| crystal | case | theory | remark | −E_ads, relative to the free atom (positive for stable adsorption) [eV] |
|---|---|---|---|---|
| Au/TiN(100) (single adatom, bare surface) | unreacted with the surface | r2SCAN+rVV10 | this method missed its lab check; the program warned about an electronic state | 2.83 |
| a single Ag adatom on Si(100)-(2×1), with one H on each dimer atom | unreacted with the surface | DFT-PBEsol | the same calculation in r2SCAN+rVV10 missed its lab check | 1.51 |